First-principles data

At the r²SCAN+U+rVV10 level, a (010)-oriented surface of KCo(C2H8N2)(CO3)2·H2O (P2/c) (no spin) shows a γ_surf of 0.20 J/m².
According to r2SCAN, the (001) surface of Hf2Co2Zn (P4/mbm) has a γ_surf of 1.94 J/m².
According to r2SCAN, the (12-3) surface of VMo12Si23 (P1) has a γ_surf of 1.99 J/m².
At the r2SCAN level, a (110)-oriented surface of Ag24TaSb7S32 (Cm) shows a γ_surf of 0.18 J/m².
At the r2SCAN level, a (11-20)-oriented surface of HfZr (P-6m2) shows a γ_surf of 1.88 J/m².
At the r2SCAN level, a (110)-oriented surface of TcNi2 (Immm) (no spin) shows a γ_surf of 2.37 J/m².
At the r2SCAN level, a (010)-oriented surface of Y2TlPb3 (Cmmm) shows a γ_surf of 0.66 J/m².
According to r2SCAN, a (210)-oriented surface of TaVW (P4/nmm) has a γ_surf of 3.08 J/m².